First-principles data

formula & symmetry & theory & average distance from the Pd site to its 10 nearest neighbors [angstrom] \\
\hline
ordered PdGe₀.₂₅Si₀.₇₅ & P2₁, monoclinic & r²SCAN & 2.695 \\
IrPd₇Ge₂Si₆ & Pm, monoclinic & GGA-PBE & 2.705 \\
PdPtNi₂Si₄ & Pm, monoclinic & r²SCAN & 2.588 \\
Co₂PtPdSi₄ & Pm, monoclinic & GGA-PBEsol & 2.617 \\
CoPd₃GeSi₃ & Pm, monoclinic & GGA-PBE & 2.678 \\
Co₃PdGeSi₃ & Pm, monoclinic & GGA-PBEsol & 2.581 \\
IrPd3GeSi3 & Pm & GGA-PBEsol & 2.670 \\